DFT results

| crystal | space group | case | method | remark | kink formation energy [meV] | mean distance between thermal kinks (estimated at 25 °C for independent kinks) [nm] | mean distance between thermal kinks (estimated at 200 °C for independent kinks) [nm] | mean distance between thermal kinks (estimated at 400 °C for independent kinks) [nm] |
|---|---|---|---|---|---|---|---|---|
| Mo | Im-3m | kink in the step along [1-11] on the (110) surface, unreconstructed, from the vicinal (17 14 -5) and (15 10 -3) surfaces with kinks 11.7 and 9.9 Å apart and terraces 9.1 and 8.7 Å wide, mean of its two sorts of kink | RPBE on rescaled PBEsol geometries | the same calculation in r2SCAN+rVV10 missed its lab check | 271 | 5200 | 100 | 15 |